| Compound | Symmetry | Method | Transverse acoustic velocity vT in polycrystalline form [km s⁻¹] | Debye temperature ΘD from the average sound velocity [K] |
|---|---|---|---|---|
| MgZnCdSe3 (magnesium zinc cadmium selenide) | P21 | PET-OMat-S (machine-learned potential) | 2.021 | 225.7 |